DFT results

compound, symmetry, method, remark, K/μ, longitudinal sound velocity [km/s], speed of sound (transverse waves) [km/s], Debye-averaged speed of sound [km/s], θD [K], minimum phonon thermal conductivity [W m-1 K-1]
La5Mg4Cu4, I4/m, DFT (r2SCAN), "metallic, and in good metals electrons carry most of the heat", 3.43, 3.46, 1.58, 1.78, 182, 0.43
monoclinic Cs₇Fe₂O₈, "P2₁/c, monoclinic", r²SCAN+U, -, 2.39, 2.91, 1.51, 1.69, 176, 0.40
monoclinic Ca₃Ga₂N₄, "C2/c, monoclinic", DFT (r2SCAN), -, 1.65, 7.05, 4.08, 4.53, 565, 1.5
tetragonal Y₂Ni₄CuGa₃, "P-4m2, tetragonal", DFT (r2SCAN), "metallic, and in good metals electrons carry most of the heat", 3.38, 4.85, 2.23, 2.52, 300, 0.83
HfTi2NiPd3As4, Pm, DFT (r2SCAN), "metallic, and in good metals electrons carry most of the heat", 2.41, 5.02, 2.60, 2.91, 340, 0.88
tetragonal CaIn₂Se₄, "I422, tetragonal", r²SCAN+rVV10, -, 2.33, 3.34, 1.75, 1.95, 193, 0.42
orthorhombic TaVCo, "Amm2, orthorhombic", DFT (r2SCAN), "metallic, and in good metals electrons carry most of the heat", 2.49, 5.24, 2.68, 3.00, 372, 1.0
C10H4F2, P21/c, r²SCAN+rVV10, -, 2.07, 3.61, 1.96, 2.19, 295, 0.86